Computed values

| Formula | Symmetry | Theory | Formation energy [eV per atom] |
|---|---|---|---|
| Sr5Bi2O2 | P4/mmm | HSE06 | -1.80 |
| MgTi5N6 | C2/m | PBEsol | -1.78 |
| LaRh3Ge2 | P6/mmm | r²SCAN+rVV10 | -0.90 |
| NbWMo | Fmm2 | r2SCAN | -0.06 |